Computed values

Formula & System & Method & Result \\
\hline
antipolar orthorhombic (Pbca) ZrO2 with Ga on 12.5% of the cation sites and compensating vacancies on 3.12% of the O sites & clamped to the polar phase's (111) plane at +2% biaxial strain, in its own lowest orientation, one quasi-random Zr28Ga4O62 cell & r2SCAN+rVV10 & effective coordination number of Ga 5.0; mean bond length of Ga 1.970 Å; effective coordination number of Zr 6.5; mean bond length of Zr 2.148 Å; effective coordination number of O 3.3; mean bond length of O 2.124 Å \\
zinc blende GaN co-doped with 25% Be and 25% Ge on the cation sites & stress-free, Ga₂₄Be₁₂Ge₁₂N₄₈ SQS supercell, one configuration & r2SCAN+rVV10 & effective coordination number of Ga 3.9; mean bond length of Ga 1.931 Å; effective coordination number of Ge 4.0; mean bond length of Ge 1.865 Å; effective coordination number of Be 3.8; mean bond length of Be 1.789 Å \\
Mg-W co-doped h-BN-like GaN (25% Mg, 8.33% W of cation sites), constrained to be planar & stress-free, Ga₃₂Mg₁₂W₄N₄₈ SQS supercell, one configuration & r2SCAN+rVV10 & effective coordination number of Ga 3.8; mean bond length of Ga 1.965 Å; effective coordination number of W 4.2; mean bond length of W 1.923 Å; effective coordination number of Mg 4.4; mean bond length of Mg 2.102 Å \\
zinc blende GaN co-doped with 12.5% Mg and 4.17% W on the cation sites & stress-free, Ga₄₀Mg₆W₂N₄₈ SQS supercell, one configuration & r2SCAN+rVV10 & effective coordination number of Ga 3.9; mean bond length of Ga 1.945 Å; effective coordination number of Mg 3.9; mean bond length of Mg 2.035 Å; effective coordination number of W 4.0; mean bond length of W 1.872 Å \\